DFT results

Crystal	Symmetry	Method	Shear modulus (Hill average) [GPa]	Young's modulus (Hill average) [GPa]	Largest spin moment on one atom [μB]	Poisson's ratio (Hill average)	Longitudinal speed of sound in a polycrystal [km/s]	Transverse speed of sound in a polycrystal [km/s]
NiGeF6	R-3, No. 148	PBEsol	38.25	86.68	1.700	0.133	4.534	2.950